[r²SCAN+rVV10] HCl adsorbed on Br-terminated Si(100)-(2×1) with one Br per dimer atom, molecular adsorption, coverage 0.85 nm⁻²: net Bader charge on the adsorbate = -0.01 e, vacuum level shift on adsorption = 0.28 eV
[PBEsol ΔSCF on r²SCAN+rVV10 geometries] a-InGaZnO₄ functionalized with OH at 6.9 groups/nm², Si atom (in C2H6Si; bonded to 2 C, and to 2 O of the surface) of the adsorbed product of the step O-H* + O-SiMe2(NMe2)* → (O)2SiMe2* + HNMe2 (earlier: SiMe2(NMe2)2 binds at O-H and loses NMe2 as HNMe2), surface concentration Γ = 0.86 nm⁻² (remark: not checked against measurements; one small patch, and a learned potential made the glass; the surface is metastable, as it has a lower form; the product may have lower forms): core-level Si 2p3/2 binding-energy shift (relative to Si bonded to 2 N and 2 C in gaseous SiMe2(NMe2)2) = -0.45 eV
[r²SCAN+rVV10 on rev-vdW-DF2 geometries] bare Ru(0001) surface, ordered monolayer of the phosphonic acid C11H26NO3P (R-PO(OH)2 → RPO3H* + ½ H2, R = 11-aminoundecyl), 3.17 molecules/nm², 1 per cell (remark: this kind of calculation missed its lab check; such changes were mostly too negative): change in work function on coating = -2.63 eV
[ωB97X-D3(BJ)] the gas-phase abstraction Al(CH3)2Cl + SiH3 → Al(CH3)2 + SiH3Cl: Hirshfeld charge on the Al in the first product = 0.37 e, Si-Cl distance (new bond in the second product) = 2.05 Å, Si-Cl Mayer bond order (new bond in the second product) = 1.13, Hirshfeld charge on the Si in the second product = 0.34 e
[DFT (r2SCAN)] alpha-quartz SiO₂ in P3₂21, No. 154, As on the Si site, charge state +1 (remark: such values missed their lab check): initial-state O 1s binding-energy shift from the perfect crystal (mean over 4 atoms 1.7 Å from the defect's centre) = 2.54 eV, initial-state O 1s binding-energy shift from the perfect crystal (mean over 4 atoms 3.5 Å from the defect's centre) = 1.01 eV, initial-state O 1s binding-energy shift from the perfect crystal (mean over 2 atoms 3.6 Å from the defect's centre) = 0.74 eV, initial-state O 1s binding-energy shift from the perfect crystal (one atom 3.9 Å from the defect's centre) = 0.93 eV
[HSE06 ΔSCF on r²SCAN geometries] m-HfO₂, C on the O site complexed with Si on the Hf site, charge -2, on the O site with 4 Hf at 2.14 to 2.25 Å, atom: C with 1 Si at 1.84 Å and 3 Hf at 2.24 to 2.30 Å, part of the defect (remark: such values missed their lab check): core-level C 1s binding-energy shift (relative to interstitial C at charge +4) = -11.73 eV
[CCSD(T)//ωB97X-D3(BJ)] gas-phase DEA reaction C₂F₅Br + e⁻ → C₂F₅ + Br⁻, parent molecule: bromopentafluoroethane (remark: not checked against measurements): thermochemical threshold energy at 0 K = -0.35 eV
[rev-vdW-DF2] pseudomorphic Rh on Pt(110) (remark: the same calculation in r2SCAN+rVV10 missed its lab check on wetting): energy per atom to add monolayer 1 from the unstrained bulk metal (negative if it wets) = 0.24 eV, energy per atom to add monolayer 2 from the unstrained bulk metal = 0.18 eV, energy per atom to add monolayer 3 from the unstrained bulk metal = 0.02 eV, change in surface energy from the first monolayer, against the bulk metal = 0.35 J/m², binding energy per atom of the first monolayer against free atoms (positive if bound) = 5.87 eV, energy per atom to bury the first monolayer under the substrate's top layer = -0.17 eV